Computed values

Fe13Ge3 (Pm-3m) by PBEsol → mean spin polarisation of the phonon-limited current 60 %, phonon-limited current spin polarization P, maximized over direction 60 %, magnitude of the average transport spin polarization (electron–phonon scattering only) 60 %, ρ$_{ph}$(300 K) along the most conductive axis 31.24 μΩ·cm
Fe2IrSi (F-43m) by PBEsol → mean spin polarisation of the phonon-limited current 45 %, phonon-limited current spin polarization P, maximized over direction 45 %, magnitude of the average transport spin polarization (electron–phonon scattering only) 45 %, ρ$_{ph}$(300 K) along the most conductive axis 14.35 μΩ·cm
Co$_{20}$Al$_{3}$B$_{6}$ (cobalt aluminum boride) (#225) by PBEsol → mean spin polarisation of the phonon-limited current 63 %, phonon-limited current spin polarization P, maximized over direction 63 %, magnitude of the average transport spin polarization (electron–phonon scattering only) 63 %, ρ$_{ph}$(300 K) along the most conductive axis 68.69 μΩ·cm
Ni5Ir (C2/m) by PBEsol → mean spin polarisation of the phonon-limited current 52 %, phonon-limited current spin polarization P, maximized over direction 58 %, magnitude of the average transport spin polarization (electron–phonon scattering only) 52 %, ρ$_{ph}$(300 K) along the most conductive axis 11.54 μΩ·cm
Mn$_{5}$Ga$_{2}$Si (manganese gallium silicide) (#139) by PBEsol → mean spin polarisation of the phonon-limited current 37 %, phonon-limited current spin polarization P, maximized over direction 72 %, magnitude of the average transport spin polarization (electron–phonon scattering only) 37 %, ρ$_{ph}$(300 K) along the most conductive axis 22.83 μΩ·cm
L12 InSc$_{3}$ by PBEsol → mean spin polarisation of the phonon-limited current -49 %, phonon-limited current spin polarization P, maximized over direction 49 %, magnitude of the average transport spin polarization (electron–phonon scattering only) 49 %, ρ$_{ph}$(300 K) along the most conductive axis 41.36 μΩ·cm
MnAu2 (I4/mmm) by PBEsol → mean spin polarisation of the phonon-limited current 69 %, phonon-limited current spin polarization P, maximized over direction 91 %, magnitude of the average transport spin polarization (electron–phonon scattering only) 69 %, ρ$_{ph}$(300 K) along the most conductive axis 3.86 μΩ·cm
Fe$_{3}$Zn$_{5}$ intermetallic (#65) by PBEsol → mean spin polarisation of the phonon-limited current 72 %, phonon-limited current spin polarization P, maximized over direction 83 %, magnitude of the average transport spin polarization (electron–phonon scattering only) 72 %, ρ$_{ph}$(300 K) along the most conductive axis 6.57 μΩ·cm
MgZn2-type TiZn$_{2}$ by PBEsol → mean spin polarisation of the phonon-limited current 0.00 %, phonon-limited current spin polarization P, maximized over direction 23 %, magnitude of the average transport spin polarization (electron–phonon scattering only) 0.00 %, ρ$_{ph}$(300 K) along the most conductive axis 43.51 μΩ·cm
fcc B$_{6}$Fe$_{23}$ by PBEsol → mean spin polarisation of the phonon-limited current 61 %, phonon-limited current spin polarization P, maximized over direction 61 %, magnitude of the average transport spin polarization (electron–phonon scattering only) 61 %, ρ$_{ph}$(300 K) along the most conductive axis 105.29 μΩ·cm